Ca$_{2}$AlGeAs (P2$_{1}$/m), (010) face, 16.9 Å thick film / HSE06 hybrid DFT / calculated smallest direct gap: 1.082 eV
BaNiO₂ (Cmcm), (100) surface, thickness t = 14.1 Å / HSE06 hybrid DFT / calculated smallest direct gap: 1.685 eV
B4CO4 (I-4) / HISS / calculated smallest direct gap: 8.282 eV
Ba2CdBi2 (Cmc21) / HSEsol / calculated smallest direct gap: 0.417 eV / hole mass (harmonic mean over directions): 0.157 m_e
Ge$_{2}$AlTaO$_{6}$ (R3) / HSE06 hybrid DFT / calculated smallest direct gap: 3.592 eV
FrCdP (P4/nmm), (100) face, 6.7 Å thick film / HSE06 hybrid DFT / calculated smallest direct gap: 0.898 eV
Sn$_{2}$HfSiO$_{6}$ (R3), 2D slab, N = 3 layers / rMS-RPBEl / calculated smallest direct gap: 3.252 eV
Pb$_{3}$Zn$_{2}$S$_{5}$ (C2/m) / HSE06 hybrid DFT / calculated smallest direct gap: 1.385 eV
CuGe2As3 (Imm2), (100) surface, 4.0 Å film / DFT-LDA / calculated smallest direct gap: 0.434 eV
MgCd$_{2}$ZnSe$_{4}$ (P3m1) / HISS / calculated smallest direct gap: 2.319 eV / hole mass (harmonic mean over directions): 0.415 m_e
BeZnTe2 (Cm) / HSE06 hybrid DFT / calculated smallest direct gap: 2.980 eV
Bi$_{2}$Te$_{3}$ (bismuth telluride) (R3m) / HISS / calculated smallest direct gap: 0.848 eV / hole mass (harmonic mean over directions): 0.216 m_e [experiment: Bi2Te3 (R-3m): smallest direct gap = 0.18 eV, hole mass = 0.2 m_e (300 K)]
HgZnTe$_{2}$ (I$\bar{4}$2d), (110) face, 11.1 Å thick film / HSE12s / calculated smallest direct gap: 1.762 eV
AuBiO2 (P21/m), (010) surface, 10.9 Å film / GGA-PBEsol / calculated smallest direct gap: 1.496 eV
BiGaO$_{3}$ (Pnma), (001) face, 10.8 Å thick film / HSE06 hybrid DFT (remark: doubtful: the cells may differ in a second way, such as a distortion that only some of them made, so their differences needn't come from the stated change) / calculated smallest direct gap: 3.651 eV
Li$_{2}$TeF$_{6}$ (P$\bar{3}$1m), (11$\bar{2}$0) face, 10.1 Å thick film / HSE06 hybrid DFT / calculated smallest direct gap: 6.125 eV
Bi$_{2}$SSe$_{2}$ (Pnma), (001) face, 11.5 Å thick film / r2SCAN+rVV10 / calculated smallest direct gap: 1.674 eV
antifluorite magnesium germanide, (111) face, 3.7 Å thick film / HSE06@PBE / calculated smallest direct gap: 1.216 eV [experiment: bulk Mg2Ge (antifluorite, Fm-3m): smallest direct gap = 1.64 eV (E0 transition at k = 0, tentative assignment, electroreflectance)]
Mg$_{2}$CdS$_{2}$Se (Cmc2$_{1}$), (100) face, 18.5 Å thick film / GGA-PBEsol / calculated smallest direct gap: 2.446 eV
Hf$_{2}$Pt$_{2}$GaBi (I$\bar{4}$2d) / HSE12 / calculated smallest direct gap: 1.239 eV
MgGaAs (C2), (100) face, 7.4 Å thick film / GGA-PBEsol (remark: doubtful: the gap is so narrow that the bands may be crossed or inverted) / calculated smallest direct gap: 0.121 eV
CdZn$_{4}$S$_{2}$Se$_{3}$ (R3m) / mBEEF / calculated smallest direct gap: 1.991 eV
KO3I (P21/m), (010) surface, 9.6 Å film / HSE06 hybrid DFT / calculated smallest direct gap: 4.581 eV [experiment: bulk KO3I (P1): optical gap = 4.02 eV (single crystal, 298 K, optical absorption edge)]
Ca$_{2}$N$_{2}$I (C2/c), (010) face, 8.1 Å thick film / HSEsol / calculated smallest direct gap: 1.569 eV
Cd$_{4}$HgS$_{2}$Se$_{3}$ (R3m), (11$\bar{2}$0) face, 6.4 Å thick film / HSE12 / calculated smallest direct gap: 2.507 eV
Al$_{2}$BP$_{2}$As (P3m1) / TPSS / calculated smallest direct gap: 1.340 eV
GaAl$_{4}$PSb$_{4}$ (Imm2), (100) face, 4.3 Å thick film / HSE06 hybrid DFT / calculated smallest direct gap: 2.193 eV
Y$_{3}$ScC$_{2}$Se$_{2}$ (P3m1), (11$\bar{2}$0) face, 7.3 Å thick film / HISS / calculated smallest direct gap: 2.132 eV
MgSiPAs, (010)-oriented slab, t$_{film}$ ≈ 8 Å, surface ∥ parent {110}_tet, Sb replacing the outermost As / DFT-LDA / calculated smallest direct gap: 0.789 eV
PbCd$_{2}$Se$_{3}$ (C2/c), (010) face, 6.2 Å thick film / DFT-LDA / calculated smallest direct gap: 0.366 eV
K$_{2}$CdO$_{2}$ (Pbcn), (010) face, 6.1 Å thick film / HSE06 hybrid DFT (remark: doubtful: the cells may differ in a second way, such as a distortion that only some of them made, so their differences needn't come from the stated change) / calculated smallest direct gap: 1.550 eV
Ca$_{3}$SnSe$_{4}$ (P4/mmm), (110) face, 11.8 Å thick film / HSE06 hybrid DFT / calculated smallest direct gap: 1.996 eV